Computed values

Q: What does HSE06 give for cubic GeNi4S8 in #216?
A: The calculated band gap is 0.00 eV.

Task: estimate the PET-MAD-S 1.6 (machine-learned potential) result for monoclinic Mo5W3 in #10.
Answer: atomic volume 15.9 Å^3/atom

Q: What does PET-OMat-S (machine-learned potential) give for monoclinic O8Ti3Zr in #8 (+0.8% (100) biaxial strain)?
A: The strain energy is 1.229 meV per atom and the direction-averaged in-plane stress σip (positive for tension) is 1.862 GPa.

Task: estimate the PBE+D3(BJ) result for monoclinic Cl4CuGa in #10 (remark: doubtful).
Answer: calculated band gap 0.67 eV

Task: estimate the r2SCAN result for orthorhombic Pt3Sn2Zn3 in #25 (uniaxially strained by +2% along [100]).
Answer: largest Sn–ligand distance in the first coordination shell 3.009 Å and average transverse strain -0.825 %

Task: estimate the PBE result for In5AlP6 in P-4m2 (+1.2% uniaxial strain along [001]).
Answer: electron effective mass m* 0.07 m_0

Task: estimate the SevenNet-0 (machine-learned potential) result for InBP2 in P-4m2 (+2% biaxial strain in the (001) plane).
Answer: strain energy 1.904 meV per atom and direction-averaged in-plane stress σip (positive for tension) 1.067 GPa

Experimentally, SZn (sphalerite, F-43m) has a formation enthalpy of -205.98 kJ/mol, or -1.0674 eV/atom (298.15 K).
Task: estimate the PBEsol result for 4H-SZn.
Answer: formation energy per atom -0.83 eV/atom

Task: estimate the PET-OMat-S (machine-learned potential) result for Sr3Sc3In2C2 in P-4m2.
Answer: atomic volume 24.8 Å^3/atom

Q: What does PW91 give for rhombohedral Cu3Ni in #166?
A: The density of states within about 0.2 eV of the Fermi energy is 0.525 states/eV per atom and the mean Fermi speed is 5.387 10⁵ m/s.

Task: estimate the MACE-MPA-0 (machine-learned potential) result for an isolated sheet of CaCl2 (biaxially strained in plane by -1.2%).
Answer: strain energy 1.328 meV per atom and avg. in-plane σ2D (tension > 0) -0.360 N/m

Task: estimate the PBEsol result for CsAsF6 in R-3.
Answer: atomic volume 17.2 Å^3/atom

Task: estimate the SevenNet-l3i5 (machine-learned potential) result for ZnGaAlO4 in Imma (+2.4% biaxial strain in the (001) plane, other dimensions held).
Answer: strain energy 13.62 meV per atom and direction-averaged in-plane stress σip (positive for tension) 8.398 GPa

In the lab, BeSe (adamantine, F-43m) shows a band gap of 4.3 eV (300 K).
Q: What does WC give for wurtzite BeSe?
A: The calculated band gap is 3.19 eV.

Q: What does PBE give for rhombohedral AlAsInSb in #160?
A: The atomic volume is 29.8 Å^3/atom.

Task: estimate the PET-OMat-S (machine-learned potential) result for orthorhombic Al4CoNiPt2 in #38.
Answer: shear modulus (VRH average) 37.03 GPa and Young's modulus (Voigt–Reuss–Hill average) 103.3 GPa